{"compound": "Q³ α-cristobalite SiO2(101) surface (4.9 SiOH nm⁻²)", "system": "those unreacted O-H bonds that were held in place (5 per cell) around the step O-SiMe3* + SiH(NMe2)3 → O-SiH(NMe2)2* + SiMe3(NMe2) (earlier: SiMe3(NMe2) binds at O-H and loses NMe2 as HNMe2), 1.6 nm² surface cell", "method": "finite-field PBEsol", "remark": "not checked against measurements; the product may have lower forms; each bond is taken as a local mode", "total IR absorption intensity of these bonds' stretches in the step's product state (E-field along the surface normal) [km/mol]": 18}